{"formula": "MgNiTi2O6", "sg": "R3", "xc": "r2SCAN+U shifted to the HSE06 gap", "ordinary refractive index at 589 nm": 2.26, "refractive index for 589 nm light polarised parallel to the c-axis": 2.10}
{"formula": "lithium hexachloroniobate", "sg": "R-3", "xc": "r2SCAN+rVV10 shifted to the HSE06 gap", "ordinary refractive index at 589 nm": 2.31, "refractive index for 589 nm light polarised parallel to the c-axis": 2.35}
{"formula": "PbFeCr2F8", "sg": "P-1", "xc": "r2SCAN+U shifted to the HSE06 gap", "refractive index at 589 nm in a direction 45° from the a axis": 1.67, "RI at 589 nm (43° from the c axis)": 1.69, "RI at 589 nm (47° from the c axis)": 1.72}
{"formula": "Cs2CaCl4", "sg": "I4/mmm", "xc": "r2SCAN+rVV10 shifted to the HSE06 gap", "ordinary refractive index at 589 nm": 1.63, "refractive index for 589 nm light polarised parallel to the c-axis": 1.64}
{"formula": "RbCaCoCl5", "sg": "C2/c", "xc": "r2SCAN+U+rVV10 shifted to the HSE06 gap", "refractive index at 589 nm in a direction 11° from the a axis": 1.64, "b-axis refractive index at 589 nm": 1.66, "RI at 589 nm (12° from the c axis)": 1.67}
{"formula": "C12H13CdCl2N5", "sg": "P-1", "xc": "r2SCAN+rVV10 shifted to the HSE06 gap", "RI at 589 nm (13° from the c axis)": 1.68, "real part of the refractive index at 589 nm with the electric field 24° off the b axis": 1.82, "principal refractive index at 589 nm (axis close to the bc-plane normal)": 1.94}
{"formula": "CaThN2", "sg": "I41/amd", "xc": "r2SCAN shifted to the HSE06 gap + spin-orbit coupling", "ordinary refractive index at 589 nm": 2.81, "refractive index for 589 nm light polarised parallel to the c-axis": 2.78}
{"formula": "CuMg30VO32", "sg": "Pmmm", "xc": "r2SCAN+U shifted to the HSE06 gap", "real part of the refractive index for E ∥ a at 589 nm": 1.80, "b-axis refractive index at 589 nm": 1.69, "refractive index for 589 nm light polarised parallel to the c-axis": 1.79}